Formula	Space group	Case	Theory	Remark	Surface formation energy [J m⁻²]
Ga₅As₄Sb	No. 160	(112̄0) face, 6.2 Å film	AM05	doubtful: it includes the strain energy of another functional's geometry	0.6
Ag2GeO3	Pmmn	(100) surface, 7.6 Å film	PET-OMAD-S (machine-learned potential)	-	0.7
Sn2PbSi	R3m	(11-20) surface, 6.7 Å film	PET-OMat-S (machine-learned potential)	-	0.5
CdSe	No. 225	(001) face, 11.5 Å film	GGA-PBE	-	0.2